Calculated properties

r2SCAN predicts that the Ti$_5$Ga$_4$(11-22) surface (P6$_3$/mcm, No. 193) has a work function Φ of 4.24 eV. r2SCAN gives the PdAu$_3$(110) surface (I4/mmm, No. 139) a work function Φ of 4.99 eV. r2SCAN gives the HfZn$_3$Ga$_3$(001) surface (P4/mmm, No. 123) a work function Φ of 4.74 eV. r2SCAN gives the (101) surface of Ti10OsSb5 (I422) a work function Φ of 3.70 eV. r2SCAN gives the C54 TiGe$_2$(111) surface a work function Φ of 4.42 eV. r2SCAN predicts that the (100) surface of Fe8Co2Ga (C2/m) has a work function Φ of 4.40 eV. r2SCAN gives the (0001) surface of TiCo6Ge6 (P6/mmm) a work function Φ of 5.00 eV. r2SCAN predicts that the TaNiB$_2$(100) surface (Pnma, No. 62) (spin-restricted) has a work function Φ of 4.33 eV. r2SCAN gives the HfVMo(001) surface (Imma, No. 74) a work function Φ of 3.74 eV. r2SCAN gives the (100) surface of CaAu3Si (P4/nmm) a work function Φ of 4.34 eV. r2SCAN predicts that the (010) surface of Sc2Au (Pnma) has a work function Φ of 3.63 eV. r2SCAN gives the Co$_3$Ni(30-31) surface (P6$_3$/mmc, No. 194) a work function Φ of 4.75 eV. r2SCAN predicts that the RaPd$_3$P$_2$(20-1) surface (C2/m, No. 12) has a work function Φ of 3.02 eV. r2SCAN gives the (105) surface of Ti3Zn2 (I4/mmm) a work function Φ of 4.33 eV. r2SCAN gives the AlB2-type ScB$_2$(0001) surface a work function Φ of 3.26 eV. Experiment gives ScB2 (P6/mmm) a work function of 2.9 eV (Richardson constant 4.6 A/cm2K2). r2SCAN predicts that the LaTi$_2$Ir$_2$(105) surface (I4/mmm, No. 139) has a work function Φ of 3.20 eV. r2SCAN gives the CsCl-type TiCo(110) surface a work function Φ of 4.17 eV. r2SCAN predicts that the Ti$_5$Sn(100) surface (Cmmm, No. 65) has a work function Φ of 3.95 eV. r2SCAN predicts that the Hf$_5$CuSn$_3$(11-22) surface (P6$_3$/mcm, No. 193) has a work function Φ of 3.97 eV. r2SCAN gives the (11-20) surface of BaMg2RhH8 (P-3m1) a work function Φ of 3.20 eV. r2SCAN gives the Dy$_4$Mg$_3$Co$_2$(20-1) surface (P2/m, No. 10) a work function Φ of 2.87 eV. r2SCAN gives the (10-10) surface of Ti3GeN2 (P63/mmc) a work function Φ of 3.30 eV. r2SCAN gives the MnPtAl(10-12) surface (P6$_3$/mmc, No. 194) a work function Φ of 4.50 eV. PBEsol gives the SrLaAu$_3$(010) surface (Cmcm, No. 63) a work function Φ of 2.72 eV.